Computed values

## Cd2HgZnTe4 (space group P3m1)
DFT-LDA results
volume per atom: 32 A^3/atom

## Si2GeC (space group Cm)
HSE06 hybrid DFT results
N(E) within ~0.2 eV of E_F: 0.256 states/eV per atom
Fermi velocity averaged over the Fermi surface: 9.509 10⁵ m/s